- Si–Si bond cleavage by aqueous F⁻ at the (100)-like SiHF-Si edge site of the H-terminated Si10 cage cluster, 3 further explicit waters, etchant at 1 mol/L, associative path: ωB97M-V/SMD//B3LYP-D4 (remark: this method missed its lab check; the change with temperature is unreliable; B3LYP-D4 and ωB97M-V disagree, so the saddle may be misplaced) maximum Gibbs energy rise from the reactants or any minimum to a later transition state at 80 °C 58.7 kJ mol⁻¹, log₁₀(k_TST/s⁻¹) per bond (80 °C, [etchant] = 1 M) 4.2
- Si-O bond breaking by F⁻(aq) in SiO2 modeled as a Si(OH)3-OSiH3 cluster, 1 further explicit water, etchant at 1 mol/L, associative path: ωB97M-V/SMD//B3LYP-D4 (remark: this method missed its lab check; the change with temperature is unreliable; with so few waters the separated reactants lie too high, so the etchant seems too reactive) maximum Gibbs energy rise from the reactants or any minimum to a later transition state at 80 °C 40.6 kJ mol⁻¹, log₁₀(k_TST/s⁻¹) per bond (80 °C, [etchant] = 1 M) 6.9